Task: estimate the WC result for NbP (space group P63/mmc) (remark: doubtful: it includes the strain energy of another functional's geometry).
Answer: energy difference ΔE with respect to the I41md phase 54.74 meV/atom